{"formula": "Y-Ni-Sn compound YNi₄Sn", "sg": "#65", "xc": "MACE-MPA-0 (machine-learned potential)", "bulk modulus K [GPa]": 128}
{"formula": "Li1 N1 O1 Ti1", "sg": "#59", "xc": "PBEsol", "bulk modulus K [GPa]": 153}
{"formula": "BeIn2SiN4", "sg": "I-42m", "xc": "PET-OMAD-S (machine-learned potential)", "bulk modulus K [GPa]": 165}
{"formula": "PtAlGe (platinum aluminum germanide)", "sg": "#216", "xc": "HSE06", "bulk modulus K [GPa]": 135}
{"formula": "Ba2Mg2As2O", "sg": "I4/mmm", "xc": "SevenNet-0 (machine-learned potential)", "remark": "doubtful: it relaxed to a cell whose proportions differ from the given one's by over 8%", "bulk modulus K [GPa]": 65}
{"formula": "Au5In", "sg": "C2/m", "xc": "r2SCAN", "bulk modulus K [GPa]": 136}
{"formula": "LaTaN2O", "sg": "Pmc21", "xc": "PBEsol", "bulk modulus K [GPa]": 185}
{"formula": "Sr4PbTe3Se2", "sg": "Cm", "xc": "SevenNet-l3i5 (machine-learned potential)", "bulk modulus K [GPa]": 32}